Computed values

1. Na₁₅CaIn₄O₉F₁₁ [#6]: HSE06 calculated E_gap with SO coupling 2.61 eV
2. Rb₂SnIrO₆ [#225]: HSE06 formation enthalpy -1.1 eV atom⁻¹
3. Cu₃SiO₅ [#121]: r²SCAN formation enthalpy -1.5 eV atom⁻¹
4. CuMnO2 [C2/c]: r2SCAN+U formation enthalpy -1.5 eV atom⁻¹
5. BaSr₂Mn₂Si₄O₁₄ [#5]: PBEsol+DMFT at 600 K, paramagnetic largest single-axis instantaneous local moment from dynamical mean-field theory 4.00 μB, largest screened local moment along one axis from paramagnetic DMFT 3.92 μB, Eg (DMFT, paramagnetic) 2.5 eV
6. (0001)-oriented NbCr₂C₂ surface [#166]: r²SCAN vacuum work function 4.1 eV
7. CrTiMoO6 [P42nm]: r2SCAN+U density ρ 5.11 g/cm³
8. ScSiBi₄ [#2]: r2SCAN+rVV10 formation enthalpy -0.2 eV atom⁻¹